Computed values

ErS [Fm-3m], -1.2% uniaxial strain along [001] by WC (remark: not the ground state) => net magnetic moment μ 1.10 μ_B/atom
ZnNiO2 [R-3m], on the lattice of CdNiO2 by BLYP => net magnetic moment μ 0.50 μ_B/atom
Fe2Co3Ni3 [P-4m2], under biaxial strain of +0.75% in the (001) plane by PBEsol => net magnetic moment μ 1.49 μ_B/atom
Li2Co2Ge2O7 [Ama2] by r2SCAN => net magnetic moment μ 0.00 μ_B/atom
ZrMo3Fe3Ge6 [Cmm2] by revTPSS (remark: not the ground state) => net magnetic moment μ 0.56 μ_B/atom
beta-manganese(II) pyrovanadate [C2/m], -2.4% axial strain in the [010] direction by SCAN => net magnetic moment μ 0.91 μ_B/atom
MnFe2Pd2Ni7 [Pmm2], +1.6% axial strain in the [010] direction by TPSS => net magnetic moment μ 1.25 μ_B/atom
BaCo2PAs [I4mm] by LDA => net magnetic moment μ 0.00 μ_B/atom
BaFe2HfO6 [R3], -3.6% biaxial strain in the (0001) plane, other dimensions held by PBEsol => net magnetic moment μ 0.00 μ_B/atom
IrMn [P4/mmm], +2.4% biaxial (001) strain at constant perpendicular cell length by PBEsol => net magnetic moment μ 0.00 μ_B/atom
LiFeRhO4 [Imma] by r2SCAN => net magnetic moment μ 0.57 μ_B/atom
Mn2GaAl2Ge [P4mm], under biaxial strain of +0.8% in the (001) plane by PBE => net magnetic moment μ 0.64 μ_B/atom